Calculated properties

| Compound | Case | Theory | Shortest Ru_ads–Ru_surf distance [Å] | Smallest bond length between C of the adsorbate and Ru of the surface [Å] | Smallest bond length between O of the adsorbate and Ru of the surface [Å] | r_max(Ru–C), adsorbate-internal bonds [Å] | Largest C-C bond length inside the adsorbate [Å] | r_max(C–O), adsorbate-internal bonds [Å] |
|---|---|---|---|---|---|---|---|---|
| Ru(dmbd)(CO)3 adsorbed on Ru(0001) precovered with 7.5 CO per nm² | 1.59 nm² cell, dmbd: 2,3-dimethylbutadiene | rev-vdW-DF2 | 2.68 | 1.99 | 2.20 | 2.29 | 1.50 | 1.25 |